First-principles data

formula & symmetry & case & functional & electron band mass [m0] \\
\hline
MgZn4S3Se2 & R3m & -1.6% biaxial strain in the (0001) plane & vdW-DF-cx & 0.15 \\